Simulation summary

| Formula | Symmetry | Functional | Volume per atom [Å³/atom] |
|---|---|---|---|
| Mn1 O8 Ru1 Sr4 | P4/mmm | r2SCAN+U | 13.4 |
| Ba1 O6 Pu1 Rh1 | P3̄1c | r2SCAN+U | 15.9 |
| Cs3 F9 Hg2 Sr1 | P3̄m1 | DFT (r2SCAN) | 20.0 |
| Ca3 Cr2 O14 Si4 | C2/c | r2SCAN+U | 11.6 |